Calculated properties

[r²SCAN] wurtzite-derived BeN2Si, at 10 GPa: lattice constant a = 4.909 Å, lattice constant b = 5.664 Å, lattice constant c = 4.611 Å, density = 3.373 g/cm³, mean distance to the nearest neighbour = 1.723 Å, shortest distance from Be to its first shell of neighbours = 1.732 Å; vs lab value: BeN2Si (Pna21): a = 2.869, c = 4.668 Å (mean value; basic cell, superstructure ignored, on the paper's own axes); BeN2Si (Pna21) at ambient pressure: density 3.24 g/cm³ (298 K, X-ray)
[HSE] AgF6Fr2Ga in Fm-3m, No. 225, -1.5% biaxial strain in the (111) plane: lattice constant a = 8.953 Å, density = 6.831 g/cm³, mean distance to the nearest neighbour = 2.228 Å, shortest distance from F to its first shell of neighbours = 1.916 Å, longest distance from F to its first shell of neighbours = 1.916 Å, strain normal to the (111) plane = 1.384 %
[r²SCAN] AcCsF4 in P4/mmm, No. 123, +2% uniaxial strain along [001]: lattice constant a = 4.236 Å, lattice constant c = 7.138 Å, density = 5.650 g/cm³, mean distance to the nearest neighbour = 2.616 Å, shortest distance from F to its first shell of neighbours = 2.531 Å, longest distance from F to its first shell of neighbours = 3.043 Å
[r²SCAN] L21 AlCo2Fe, -1.5% uniaxial strain along [111]: lattice constant a = 5.642 Å, density = 7.426 g/cm³, mean distance to the nearest neighbour = 2.413 Å, shortest distance from Al to its first shell of neighbours = 2.415 Å, longest distance from Al to its first shell of neighbours = 2.452 Å, mean transverse strain = 0.283 %; vs lab value: unstrained AlCo2Fe (Fm-3m): a = 5.73 Å (298 K)
[r²SCAN] GaInTe2 in P4/mmm, No. 123, at 6 GPa: lattice constant a = 4.159 Å, lattice constant c = 5.858 Å, density = 7.206 g/cm³, mean distance to the nearest neighbour = 2.929 Å, shortest distance from Ga to its first shell of neighbours = 2.929 Å, longest distance from Ga to its first shell of neighbours = 2.941 Å
[r²SCAN] CsZnTlF4 in I4mm: lattice constant a = 4.179 Å, lattice constant c = 14.62 Å, density = 6.226 g/cm³, mean distance to the nearest neighbour = 2.260 Å, shortest distance from Tl to its first shell of neighbours = 2.778 Å, longest distance from Tl to its first shell of neighbours = 2.956 Å
[HSE06+D3] alpha-As2Te3 in C2/m, No. 12, +2% biaxial strain in the (001) plane: lattice constant a = 14.75 Å, lattice constant b = 4.072 Å, lattice constant c = 9.791 Å, density = 6.049 g/cm³, mean distance to the nearest neighbour = 2.684 Å, shortest distance from Te to its first shell of neighbours = 2.623 Å; vs lab value: As2Te3 (C2/m): a = 14.4 Å (300 K, on the paper's own axes); unstrained As2Te3 (monoclinic, C2/m): density 6.25 g/cm³
[r²SCAN] HfGaSe in P4/nmm: lattice constant a = 3.655 Å, lattice constant c = 8.469 Å, density = 9.603 g/cm³, mean distance to the nearest neighbour = 2.696 Å